Computed values

AlBaGe (P-6m2) by LDA+SOC -> density of states within about 0.2 eV of the Fermi energy 0.582 states/eV per atom, avg. Fermi velocity v_F 4.247 10⁵ m/s
Sn2Cd3STe4 (C2/m), on the lattice of Sn2Ge3STe4 by HSE06 -> calculated VBM–CBM gap 0.0 eV
Ge6Se5Te (C2/m) by BEEF-vdW -> volume per atom 25 A^3/atom
Ge2O8TaY (I-4m2), +4.5% axial strain in the [001] direction by PBEsol -> a-axis length 6.684 Å, c-axis lattice parameter 6.515 Å, D_calc 6.196 g/cm3, mean nearest-neighbour distance 1.843 Å, shortest bond length from Y to its first coordination sphere 2.182 Å, maximum first-shell bond length around yttrium 2.449 Å
SeSn2Te (Cm), -0.5% axial strain in the [100] direction by rev-vdW-DF2 -> electron band mass 0.17 m₀
O12Sc6W (R-3) by revTPSS (remark: doubtful) -> harmonic mean of the directional hole effective masses 1.024 m₀
Co2Mg3Y2 (C2/m), +4.5% biaxial strain parallel to (010) by MACE-MPA-0 (machine-learned potential) -> energy difference ΔE with respect to the unstrained lattice 8.147 meV/atom, average in-plane normal stress (+ tensile, − compressive) 1.274 GPa
LaPtPdIn2 (P4/nmm) by r2SCAN (remark: doubtful: it relaxed to a cell whose proportions differ from the given one's by over 8%) -> volume per atom 23 A^3/atom